Compound & Space group & Case & Method & Remark & Result \\
\hline
Pt & Fm3̄m, no. 225 & in shear on (110) along [1-10], other stresses relaxed & r²SCAN & a lower, probably false magnetic state was set aside; past the first instability in r2SCAN & strain energy at 7% shear strain 9.2 meV/atom; strain energy at 10.5% shear strain 18.4 meV/atom; strain energy at 14% shear strain 28.7 meV/atom; strain energy at 17.5% shear strain 40.5 meV/atom; strain energy at 19.2% shear strain 47.2 meV/atom; strain energy at 20.1% shear strain 50.7 meV/atom \\
InP & F4̄3m, no. 216 & periodically ordered alloy containing 1 As_P per 8 P lattice sites, neutral In8P7As cell of symmetry F-43m, in shear on (111) along [11-2], other stresses relaxed & r²SCAN & - & strain energy at 1.4% shear strain 0.4 meV/atom; strain energy at 3.5% shear strain 2.5 meV/atom; strain energy at 7% shear strain 9.8 meV/atom; strain energy at 10.5% shear strain 21.1 meV/atom; strain energy at 14% shear strain 36.1 meV/atom; strain energy at 17.5% shear strain 54.1 meV/atom \\
Au & Fm3̄m, no. 225 & in shear on (111) along [1-10], other stresses relaxed & r²SCAN & - & strain energy at 9.4% shear strain 4.6 meV/atom; strain energy at 10.5% shear strain 5.3 meV/atom; strain energy at 14% shear strain 7.4 meV/atom \\
SrF₂ & Fm3̄m, no. 225 & fluorite-type structure, in tension along [100], other stresses relaxed & r²SCAN & - & deformation energy ΔE at 15% strain in tension 108.7 meV/atom \\
BeTe & F4̄3m, no. 216 & in shear on (111) along [1-10], other stresses relaxed & r²SCAN & - & strain energy at 38.5% shear strain 288.8 meV/atom; strain energy at 40.2% shear strain 307.8 meV/atom \\
CuAl2 & I4/mcm & C16 structure, in shear on (110) along [001], other stresses relaxed & r²SCAN & past the first instability in r2SCAN & strain energy at 24.5% shear strain 84.9 meV/atom \\
PtCoO₂ & R3̄m, no. 166 & delafossite structure, in shear on (0001) along [01-10], other stresses relaxed & r²SCAN & - & strain energy at 21% shear strain 127.7 meV/atom; strain energy at 24.5% shear strain 177.1 meV/atom; strain energy at 28% shear strain 235.6 meV/atom; strain energy at 31.5% shear strain 303.4 meV/atom; strain energy at 35% shear strain 379.6 meV/atom; strain energy at 36.8% shear strain 419.3 meV/atom \\
Ru & Fm-3m & in shear on (001) along [100], other stresses relaxed & r²SCAN & past the first instability in r2SCAN & strain energy at 7% shear strain 52.8 meV/atom; strain energy at 10.5% shear strain 116.5 meV/atom; strain energy at 14% shear strain 199.6 meV/atom; strain energy at 17.5% shear strain 297.5 meV/atom; strain energy at 21% shear strain 404.3 meV/atom; strain energy at 21.9% shear strain 432.0 meV/atom \\
In₂O₃ & Ia3̄, no. 206 & bixbyite-type structure, in shear on (011) along [1-11], other stresses relaxed & r²SCAN & - & strain energy at 21% shear strain 110.5 meV/atom; strain energy at 24.5% shear strain 146.0 meV/atom; strain energy at 28% shear strain 181.4 meV/atom \\
GaAs & F4̄3m, no. 216 & periodically ordered alloy containing 1 Sn_Ga per 8 Ga lattice sites, neutral Ga7SnAs8 cell of symmetry F-43m, in tension along [111], other stresses relaxed & r²SCAN & - & deformation energy ΔE at 1% strain in tension 0.5 meV/atom; deformation energy ΔE at 2.5% strain in tension 3.3 meV/atom; deformation energy ΔE at 5% strain in tension 14.8 meV/atom; deformation energy ΔE at 7.5% strain in tension 34.7 meV/atom; deformation energy ΔE at 10% strain in tension 62.0 meV/atom; deformation energy ΔE at 12.5% strain in tension 95.2 meV/atom \\
InAs & F-43m & in shear on (111) along [11-2], other stresses relaxed & r²SCAN & - & strain energy at 21% shear strain 69.8 meV/atom; strain energy at 24.5% shear strain 90.8 meV/atom; strain energy at 28% shear strain 113.4 meV/atom; strain energy at 31.5% shear strain 137.1 meV/atom; strain energy at 35% shear strain 161.6 meV/atom; strain energy at 38.5% shear strain 186.5 meV/atom \\
WC & P6̄m2, no. 187 & WC-type structure, in compression along [0001], other stresses relaxed & r²SCAN & - & elastic strain energy per atom under a compressive strain of 0.8% 2.0 meV/atom; elastic strain energy per atom under a compressive strain of 2% 12.6 meV/atom; elastic strain energy per atom under a compressive strain of 4% 52.5 meV/atom; elastic strain energy per atom under a compressive strain of 6% 123.0 meV/atom; elastic strain energy per atom under a compressive strain of 8% 227.6 meV/atom; elastic strain energy per atom under a compressive strain of 10% 369.9 meV/atom \\
HfSi₂ & Cmcm, no. 63 & C49 structure, axes c < a < b, in tension along [010], other stresses relaxed & r²SCAN & - & deformation energy ΔE at 30% strain in tension 394.1 meV/atom \\
Ge & P6₃/mmc, no. 194 & hexagonal-diamond structure, in tension along [10-10], other stresses relaxed & r²SCAN & - & deformation energy ΔE at 15% strain in tension 171.8 meV/atom; deformation energy ΔE at 17.5% strain in tension 219.8 meV/atom; deformation energy ΔE at 20% strain in tension 268.8 meV/atom; deformation energy ΔE at 22.5% strain in tension 317.7 meV/atom; deformation energy ΔE at 25% strain in tension 364.8 meV/atom \\